First-principles data

Compound & Space group & Case & Method & Separation of the gallium–arsenic neighbours most extended by the load when sheared to 35% strain [Å] & Separation of the gallium–arsenic neighbours most extended by the load when sheared to 35.9% strain [Å] & Separation of the gallium–arsenic neighbours most extended by the load when sheared to 36.8% strain [Å] & Separation of the gallium–arsenic neighbours most extended by the load when sheared to 38.5% strain [Å] \\
\hline
GaAs & F$\bar{4}$3m, no. 216 & periodically ordered alloy containing 1 Mn_Ga per 8 Ga lattice sites, charge-neutral Ga$_{7}$MnAs$_{8}$ cell with F$\bar{4}$3m symmetry, sheared on the (111) plane in the [11$\bar{2}$] direction, remaining stresses relaxed to zero & DFT (r2SCAN) & 2.572 & 2.586 & 2.605 & 2.629 \\